Task: estimate the r2SCAN+D3(BJ)-ATM+SOC result for PtAg3 (space group P-6m2, hexagonal).
Answer: density of states N(E) averaged over approximately E_F ± 0.4 eV 0.335 states/eV per atom

Task: estimate the MS1 result for a neutral Te vacancy (site 2 of 3) in Sc5Te8 (space group C2/m) (26-atom cell, Sc-rich) (remark: doubtful: it includes the strain energy of another functional's geometry).
Answer: E_f -1.06 eV

In experiments on Mn4N (Pm-3m), the saturation moment per atom is 0.2 μB.
Task: estimate the MS1 result for antiperovskite Mn4N (space group Pm-3m, cubic).
Answer: net magnetization 2.78 μ_B/atom

When Cr2O3 (R-3c) is measured, the electron affinity is 3.93 eV.
Q: What does PBEsol+U give for the Cr2O3(010) surface (space group Immm, orthorhombic) (7.7 Å film) (remark: not the ground state)?
A: The electron affinity χ is 3.88 eV.

Task: estimate the AM05 result for Rh substituting for Pt in Pt2CuAl (space group P4/mmm) (1 in 16) (remark: doubtful: it includes the strain energy of another functional's geometry).
Answer: energy of substitution 0.41 eV

Task: estimate the DFT (LDA) result for the ScS(11-20) surface (space group P63/mmc, hexagonal) (3.6 Å film).
Answer: density of states N(E) averaged over approximately E_F ± 0.4 eV 0.656 states/eV per atom

Task: estimate the TPSS result for the (110) surface of Ca2NbN3 (space group C2/c) (10.8 Å film) (remark: doubtful: it includes the strain energy of another functional's geometry).
Answer: γ_surf 1.20 J/m2

Q: What does DFT-r2SCAN give for Cu5Ge (space group Cmmm, orthorhombic)?
A: The computed energy band gap is 0.00 eV.

Task: estimate the DFT-r2SCAN result for ScTiPd2 (space group P4/mmm, tetragonal).
Answer: length of lattice vector a 3.170 Å, c-axis length 6.726 Å, density 7.511 g/cm3, average nearest-neighbor distance 2.749 Å and min. internuclear distance 2.691 Å

Task: estimate the DFT-r2SCAN result for neutral interstitial Li (Li_i) in Li3As (space group P63/mmc, hexagonal) (24-atom cell).
Answer: largest displacement magnitude among host-lattice atoms 0.539 Å

In experiments on undoped CaF2 (fluorite, Fm-3m), the band gap is 12.0 eV.
Q: What does MN15-L give for a K atom occupying a Ca lattice site (K_Ca) in cubic CaF2 (25% K)?
A: The computed largest gap near E_F is 5.462 eV and the computed energy gap between occupied and unoccupied states is 0.000 eV.

Q: What does DFT-r2SCAN give for the neutral Mn vacancy (V_Mn) (site 2 of 2) in K2Mn3S4 (space group P2/c, monoclinic) (36-atom cell) (remark: not the ground state)?
A: The total magnetic moment per cell is 53 Bohr magnetons and the largest local magnetic moment (spin contribution) is 4.329 Bohr magnetons.

Task: estimate the MACE-MPA-0 (machine-learned potential) result for K2HgSnTe4 (space group I-42m, tetragonal).
Answer: bulk modulus B 15 GPa

Task: estimate the PBEsol+DMFT result for the W2Fe3P(10-10) surface (space group P63/mmc, hexagonal) (4.1 Å film).
Answer: largest paramagnetic-state d-shell local moment at long times 1.532 Bohr magnetons, maximum short-time (τ = 0) d-shell moment 2.228 Bohr magnetons and ratio of the quasiparticle effective mass to the band mass 2.655

Task: estimate the HISS result for Cu substituting for Mn in KMnF3 (space group I4/mcm) (1 in 8).
Answer: computed energy gap between occupied and unoccupied states 3.973 eV, total magnetic moment per cell 4 Bohr magnetons and largest local magnetic moment (spin contribution) 4.452 Bohr magnetons

Task: estimate the DFT-PBEsol result for the Ca2BiF(001) surface (space group P21/c, monoclinic) (6.9 Å film).
Answer: electron affinity χ 2.54 eV

Q: What does DFT-r2SCAN give for the (110) surface of Mg4Sc3Ag (space group P4/mmm) (4.9 Å film)?
A: The γ_surf is 1.04 J/m2.

Q: What does DFT-PBEsol give for SrCo2GeN (space group Cmcm, orthorhombic)?
A: The E_form is -0.52 eV/atom.

Task: estimate the PET-OMat-S (machine-learned potential) result for the neutral Ga vacancy (V_Ga) (site 2 of 4) in Y2AgGa9 (space group P4/mmm, tetragonal) (24-atom cell, from the pure elements).
Answer: E_f 1.03 eV

Task: estimate the DFT-HSE06 result for the (100) surface of Ti8AlSb2 (space group C2/m) (13.3 Å film).
Answer: density of states N(E) averaged over approximately E_F ± 0.2 eV 0.786 states/eV per atom

Q: What does DFT-r2SCAN give for Al substituting for Sn (site 1 of 4) in SnGe (space group R3m) (1 in 16)?
A: The energy of substitution is 0.05 eV.

Q: What does PET-OMat-S (machine-learned potential) give for Pd2Pt5Au3Ag (space group Cm, monoclinic)?
A: The E_form is 0.01 eV/atom.

Task: estimate the DFT-PBEsol result for the BeAg2SnS4(100) surface (space group I-4, tetragonal) (5.6 Å film).
Answer: computed E_g (direct) 1.895 eV

Q: What does DFT-HSE06 give for a vanadium atom occupying a Hf lattice site (next to 2 S and 4 Se) in a sheet of Hf2Zr3S7Se3 (1 in 4)?
A: The electron affinity χ is 5.58 eV.

Q: What does DFT-PBEsol give for the Au5Ag2In3(001) surface (space group C2/c, monoclinic) (5.2 Å film)?
A: The γ_surf is 0.82 J/m2.

Task: estimate the DFT-PBEsol result for the HfNbNiSi2(010) surface (space group C2/m, monoclinic) (3.8 Å film).
Answer: computed energy band gap 0.00 eV

Task: estimate the DFT-HSE06 result for a neutral Li interstitial (Li_i) in PbCl2-type EuCl2 (24-atom cell, Eu-rich) (remark: doubtful: it includes the strain energy of another functional's geometry).
Answer: E_f 1.92 eV

Q: What does DFT-r2SCAN give for Mg3RhPt2 (space group P-3m1)?
A: The V/N is 15.1 Å³/atom.

Q: What does DFT-HSE06 give for a (110) film of MnNi3Ga (about 8 Å thick (on the ordered crystal's own axes), with Au for the outermost Ni)?
A: The density of states N(E) averaged over approximately E_F ± 0.2 eV is 0.295 states/eV per atom, the spin polarization near the Fermi level is 1.26 % and the largest local magnetic moment (spin contribution) is 4.142 Bohr magnetons.

Q: What does N12 give for Mn2Ni3Cu (space group P4/mmm, tetragonal)?
A: The net magnetization is 1.45 μ_B/atom.

Task: estimate the DFT-HSE06 result for an I atom occupying a Se lattice site (I_Se) in CaLa2Se4 (space group I-42d, tetragonal) (1 in 16).
Answer: computed largest gap near E_F 2.549 eV and computed energy gap between occupied and unoccupied states 0.000 eV

Q: What does DFT-r2SCAN give for a Ge atom occupying a Bi lattice site (Ge_Bi) (site 2 of 2) in Y3BiO6 (space group R-3, rhombohedral) (1 in 4)?
A: The total magnetic moment per cell is 1 Bohr magnetons and the largest local magnetic moment (spin contribution) is 0.271 Bohr magnetons.